Computed values

[r2SCAN+rVV10//rev-vdW-DF2] reaction Ru(cymene)(tmm)* → Ru(cyclo[C(C(CH3)2)CHCHC(CH3)CHCH])(tmm)* + H* on Ru(0001) precovered with 5.0 O per nm², 1.59 nm² cell, cymene: p-cymene, tmm: trimethylenemethane (remark: the same calculation in rev-vdW-DF2 missed its lab check on clean surfaces' barriers; any barrier to entering the layer is left out): ETS relative to the gas-phase reactant = -1.37 eV